Calculated properties

[r2SCAN+rVV10] C14H19N3O3 in P-1, #2: C 2p PDOS per atom integrated over occupied states = 2.7, barycentre of the filled part of the C 2p band referenced to the valence band edge E_v = -4.58 eV, H 1s PDOS per atom integrated over occupied states = 0.7, barycentre of the filled part of the H 1s band referenced to the valence band edge E_v = -4.85 eV, O 2p PDOS per atom integrated over occupied states = 4.7, barycentre of the filled part of the O 2p band referenced to the valence band edge E_v = -3.45 eV
[DFT-r2SCAN] Ti4WPd3 in P4/mmm: average atomic basin volume of titanium from Bader analysis = 10.4 Å^3, average atomic basin volume of tungsten from Bader analysis = 21.1 Å^3, average atomic basin volume of palladium from Bader analysis = 21.2 Å^3